DFT results

W solute at the (10-12)[1-210] symmetrical tilt grain boundary in hcp Ru, A = 0.69 nm² per solute | PBEsol (remark: the same calculation in r2SCAN missed its lab check) | E_seg at the most favorable segregation site, relative to a substitutional site in bulk Ru (negative if bound) -0.25 eV